Computed values

Sc6Ni5Cu intermetallic (space group Cmmm) | r2SCAN meta-GGA | abs. cross section per particle volume (small sphere in water, 400–700 nm): 22 μm²/μm³ | abs. cross section per particle volume (small sphere in water, 700–1350 nm): 9.4 μm²/μm³
Nb4CoGa (space group P4/mcc) | r2SCAN meta-GGA | abs. cross section per particle volume (small sphere in water, 400–700 nm): 11 μm²/μm³ | abs. cross section per particle volume (small sphere in water, 700–1350 nm): 3.7 μm²/μm³
Ag4Sb3S8 (space group R-3m) | r2SCAN meta-GGA | abs. cross section per particle volume (small sphere in water, 400–700 nm): 7.1 μm²/μm³ | abs. cross section per particle volume (small sphere in water, 700–1350 nm): 6.8 μm²/μm³
LuCd3 intermetallic (space group Cmcm) | r2SCAN meta-GGA | abs. cross section per particle volume (small sphere in water, 400–700 nm): 17 μm²/μm³ | abs. cross section per particle volume (small sphere in water, 700–1350 nm): 4.8 μm²/μm³
YHgTl intermetallic (space group P-3m1) | r2SCAN meta-GGA | abs. cross section per particle volume (small sphere in water, 400–700 nm): 12 μm²/μm³ | abs. cross section per particle volume (small sphere in water, 700–1350 nm): 2.7 μm²/μm³
IrZn4 intermetallic (space group Im-3m) | r2SCAN meta-GGA | abs. cross section per particle volume (small sphere in water, 400–700 nm): 15 μm²/μm³ | abs. cross section per particle volume (small sphere in water, 700–1350 nm): 11 μm²/μm³
Y3Ru2Sn3 intermetallic (space group C2/m) | r2SCAN meta-GGA | abs. cross section per particle volume (small sphere in water, 400–700 nm): 15 μm²/μm³ | abs. cross section per particle volume (small sphere in water, 700–1350 nm): 5.4 μm²/μm³
CaCuZn intermetallic (space group Pmma) | r2SCAN meta-GGA | abs. cross section per particle volume (small sphere in water, 400–700 nm): 27 μm²/μm³ | abs. cross section per particle volume (small sphere in water, 700–1350 nm): 5.8 μm²/μm³